Calculated properties

We ran HSE06 on a pair made of a Ca dopant on an Al site and an Y dopant on an Al site (Ca_Al–Y_Al) in α-Al2O3 (lowest-energy structure taken separately for each charge) (remark: not checked against measurements) and found that its relaxation volume (charge -1, Fermi level at the valence band top) is 24.9 Å³, its relaxation volume (charge -1, Fermi level at the conduction band bottom) is 16.7 Å³, its slope of the formation energy with tensile biaxial strain in the (001) plane (charge -1, Fermi level at the valence band top) is -896 meV/%, its slope of the formation energy with tensile strain under uniaxial stress along [100] (charge -1, Fermi level at the valence band top, minimum over orientations) is -331 meV/% and its slope of the formation energy with tensile strain under uniaxial stress along [100] (charge -1, Fermi level at the valence band top, maximum over orientations) is -298 meV/%. We ran r2SCAN on HSE06 geometries on C on O's site next to interstitial Na in alpha-quartz SiO2 [P3221] (charge 0, spin 1/2, about C1 symmetry, nucleus: O with 2 Si at 1.60 Å, 2.79 Å from the atom with the most spin) and found that its quadrupole coupling eQVzz/h of ¹⁷O is -5.51 MHz and its net spin on the atom (in its Voronoi cell) is 0.020 electrons. When an added F atom (bonded to 1 Si at 1.61 Å; 1.8 Å into the amorphous SiO2 from the interface) at a Si dangling bond (backed by two O and one Si) with added F (charge 0; 1.6 Å into the amorphous SiO2 from the interface) in a stack of SiO2/Si(111) interface is calculated with PBEsol ΔSCF on HSE06 geometries (remark: atoms' shifts narrowly missed their lab check; one small model of the interface), the core-level F 1s binding energy (from the valence band maximum of Si, calibrated to one measured line) is 686.27 eV. We ran DD-PBE0 on HSE06 geometries on a pair made of an As dopant on a N site and a Mn dopant on a Ga site (As_N–Mn_Ga) in GaN (charge 0, spin 2, about C3v symmetry, nucleus: Mn with 3 N at 1.99 to 2.00 Å and 1 As at 2.31 Å, part of the defect and with the most spin) (remark: transition-metal guests' couplings missed their lab check; the orbital term is left out, and may be large) and found that its isotropic ⁵⁵Mn hyperfine coupling a is -85.6 MHz and its axial ⁵⁵Mn hyperfine coupling b (A∥ = a + 2b) is -25.6 MHz.